Computed values

compound	space group	functional	lowest q = 0 optical phonon frequency ν_opt (minus sign if imaginary) [1/cm]
K5Ca2Bi3	I4/mmm, #139	DFT (PBE)	30.15
NbWSi4	Cmmm	DFT (PBEsol)	164.0
Al4PAsSb2	R3m, #160	DFT (PBE)	43.66
RuCoAl2	P2_1, #4	PET-OMat-S (machine-learned potential)	100.9
Tl2ZnGeSe4	I-42m, #121	PET-OMAD-S (machine-learned potential)	21.41
PbZnTe2	P6_3mc, #186	PET-OMat-S+D3(BJ) (machine-learned potential)	14.04
InGaS3	Cm	PET-OMat-S (machine-learned potential)	54.18
HfTi2Fe	P4/mmm, #123	DFT-LDA	131.3
ZrTaNb2N4	P3m1	DFT (PBEsol)	100.7
HfPtSi2	Pmn21	PET-OMAD-S (machine-learned potential)	87.94
WMoN2	Pnnm, #58	DFT (PBE)	-144.9
AgCu2Sn2	C2/m, #12	PET-OMAD-S (machine-learned potential)	31.45
Y2Al3SnSi	Cm, #8	PET-OMAD-S (machine-learned potential)	92.91
NbAl12	Im-3, #204	DFT (PBEsol)	123.7
InGa2Al2Sb5	R3m, #160	MACE-MPA-0 (machine-learned potential)	29.52
Ni4InSb	P-6m2, #187	PET-OMat-S (machine-learned potential)	43.52